LDA gives wurtzite GaN with 4.17% Sr and 4.17% Si on the cation sublattice (0 GPa, Ga44Sr2Si2N48 quasirandom supercell, single configuration, one polar domain) (remark: not checked against measurements) a stiffness matrix element C11 of 337 GPa, a stiffness matrix element C12 of 134 GPa, a stiffness matrix element C13 of 105 GPa, a stiffness matrix element C33 of 376 GPa and a stiffness matrix element C44 of 88 GPa.

r²SCAN gives polar orthorhombic (Pca21) ZrO2 with Ce on 6.25% of the cation sites ((111) film at -1% biaxial strain, one quasi-random Zr30Ce2O64 cell, single domain, axis 1 the long one and 3 along the polarization as counted from fluorite) (remark: not checked against measurements) a stiffness matrix element C11 of 368 GPa, a stiffness matrix element C22 of 389 GPa, a stiffness matrix element C33 of 379 GPa, a stiffness matrix element C23 of 133 GPa, a stiffness matrix element C13 of 116 GPa and a stiffness matrix element C12 of 149 GPa.

PBEsol gives wurtzite AlN with 8.33% Mg and 8.33% Hf on the cation sublattice (single-domain (0001) epitaxial film, -3% biaxial strain, alloy modeled by one Al40Mg4Hf4N48 SQS) (remark: not checked against measurements) a stiffness matrix element C11 of 374 GPa, a stiffness matrix element C12 of 173 GPa, a stiffness matrix element C13 of 121 GPa, a stiffness matrix element C33 of 359 GPa and a stiffness matrix element C44 of 83 GPa.

HSE06 gives wurtzite AlN with 25% Dy on the cation sublattice (0 GPa, Al36Dy12N48 quasirandom supercell, single configuration, one polar domain) (remark: not checked against measurements) a stiffness matrix element C11 of 286 GPa, a stiffness matrix element C12 of 131 GPa, a stiffness matrix element C13 of 118 GPa, a stiffness matrix element C33 of 265 GPa and a stiffness matrix element C44 of 86 GPa.

r2SCAN+rVV10 predicts that wurtzite Al0.67Sc0.33N with 8.33% Ga on the cation sublattice (single-domain (0001) epitaxial film, -2% biaxial strain, alloy modeled by one Al28Sc16Ga4N48 SQS) (remark: not checked against measurements) has a stiffness matrix element C11 of 326 GPa, a stiffness matrix element C12 of 164 GPa, a stiffness matrix element C13 of 138 GPa, a stiffness matrix element C33 of 266 GPa and a stiffness matrix element C44 of 84 GPa.

PBEsol gives Sc,P-codoped polar orthorhombic HfO2 (Pca2₁) with 9.38% Sc and 9.38% P on the cation sites (mechanically free, single Hf26Sc3P3O64 SQS, monodomain, long axis as 1, polarization as 3, sign of P taken from the fluorite reference) (remark: not checked against measurements) a stiffness matrix element C11 of 263 GPa, a stiffness matrix element C22 of 283 GPa, a stiffness matrix element C33 of 315 GPa, a stiffness matrix element C23 of 124 GPa, a stiffness matrix element C13 of 90 GPa and a stiffness matrix element C12 of 94 GPa.

r2SCAN+rVV10 gives wurtzite AlN with zirconium substituted on 6.25% of cation sites and a compensating cation-vacancy concentration of 2.08% of cation sites (single-domain (0001) epitaxial film, 0% biaxial strain, alloy modeled by one Al44Zr3N48 SQS) (remark: not checked against measurements) a stiffness matrix element C11 of 369 GPa, a stiffness matrix element C12 of 143 GPa, a stiffness matrix element C13 of 112 GPa, a stiffness matrix element C33 of 319 GPa and a stiffness matrix element C44 of 114 GPa.

LDA predicts that Hf0.5Zr0.5O2:Ga (Pca2₁, 6.25% cation-site substitution, 1.56% of O sites vacant for charge balance) ((111)-oriented film, ε = +1% (biaxial), one Hf15Zr15Ga2O63 special quasirandom structure, monodomain, x1 along the long cell axis, x3 along P referenced to fluorite) (remark: not checked against measurements) has a stiffness matrix element C11 of 347 GPa, a stiffness matrix element C22 of 385 GPa, a stiffness matrix element C33 of 390 GPa, a stiffness matrix element C23 of 133 GPa, a stiffness matrix element C13 of 112 GPa and a stiffness matrix element C12 of 139 GPa.

r2SCAN+rVV10 predicts that wurtzite GaN with 8.33% Lu on the cation sublattice (single-domain (0001) epitaxial film, 0% biaxial strain, alloy modeled by one Ga44Lu4N48 SQS) (remark: not checked against measurements) has a stiffness matrix element C11 of 330 GPa, a stiffness matrix element C12 of 137 GPa, a stiffness matrix element C13 of 109 GPa, a stiffness matrix element C33 of 342 GPa and a stiffness matrix element C44 of 88 GPa.

r2SCAN+rVV10 predicts that wurtzite AlN with 16.7% Zn and 16.7% Hf on the cation sublattice (single-domain (0001) epitaxial film, +2% biaxial strain, alloy modeled by one Al32Zn8Hf8N48 SQS) (remark: not checked against measurements) has a stiffness matrix element C11 of 299 GPa, a stiffness matrix element C12 of 126 GPa, a stiffness matrix element C13 of 120 GPa, a stiffness matrix element C33 of 219 GPa and a stiffness matrix element C44 of 105 GPa.

LDA predicts that Y-doped wurtzite AlN with Y on 16.7% of cation sites, filling adjacent (0001) planes one after another (no external stress, supercell composition Al40Y8N48, one polar domain) (remark: not checked against measurements) has a stiffness matrix element C11 of 312 GPa, a stiffness matrix element C12 of 124 GPa, a stiffness matrix element C13 of 119 GPa, a stiffness matrix element C33 of 301 GPa and a stiffness matrix element C44 of 51 GPa.

r²SCAN predicts that HfO2:Lu (Pca2₁, 6.25% cation-site substitution, 1.56% of O sites vacant for charge balance) (mechanically free, single Hf30Lu2O63 SQS, monodomain, long axis as 1, polarization as 3, sign of P taken from the fluorite reference) (remark: not checked against measurements) has a stiffness matrix element C11 of 372 GPa, a stiffness matrix element C22 of 400 GPa, a stiffness matrix element C33 of 400 GPa, a stiffness matrix element C23 of 131 GPa, a stiffness matrix element C13 of 111 GPa and a stiffness matrix element C12 of 145 GPa.

r²SCAN gives Al,Ta-codoped polar orthorhombic HfO2 (Pca2₁) with 6.25% Al and 6.25% Ta on the cation sites ((001)-oriented film, ε = -2% (biaxial), one Hf28Al2Ta2O64 special quasirandom structure, monodomain, x1 along the long cell axis, x3 along P referenced to fluorite) (remark: not checked against measurements) a stiffness matrix element C11 of 438 GPa, a stiffness matrix element C22 of 416 GPa, a stiffness matrix element C33 of 427 GPa, a stiffness matrix element C23 of 153 GPa, a stiffness matrix element C13 of 127 GPa and a stiffness matrix element C12 of 184 GPa.

r²SCAN predicts that wurtzite GaN with 25% Sc on the cation sublattice (single-domain (0001) epitaxial film, +2% biaxial strain, alloy modeled by one Ga36Sc12N48 SQS) (remark: not checked against measurements) has a stiffness matrix element C11 of 277 GPa, a stiffness matrix element C12 of 118 GPa, a stiffness matrix element C13 of 109 GPa, a stiffness matrix element C33 of 229 GPa and a stiffness matrix element C44 of 89 GPa.

r2SCAN+rVV10 gives Hf0.5Zr0.5O2 (polar orthorhombic, Pca2_1) co-doped with Y on 6.25% and Ge on 3.12% of cation sites, with charge-compensating vacancies on 1.56% of the O sublattice (mechanically free, single Zr15Hf14Y2GeO63 SQS, monodomain, long axis as 1, polarization as 3, sign of P taken from the fluorite reference) (remark: not checked against measurements) a stiffness matrix element C11 of 333 GPa, a stiffness matrix element C22 of 387 GPa, a stiffness matrix element C33 of 385 GPa, a stiffness matrix element C23 of 128 GPa, a stiffness matrix element C13 of 106 GPa and a stiffness matrix element C12 of 135 GPa.

PBEsol predicts that wurtzite-structure AlN with an overall cation-site B fraction of 8.33% and the dopants placed only in every other basal plane (no external stress, supercell composition Al44B4N48, one polar domain) (remark: not checked against measurements) has a stiffness matrix element C11 of 392 GPa, a stiffness matrix element C12 of 140 GPa, a stiffness matrix element C13 of 112 GPa, a stiffness matrix element C33 of 370 GPa and a stiffness matrix element C44 of 117 GPa.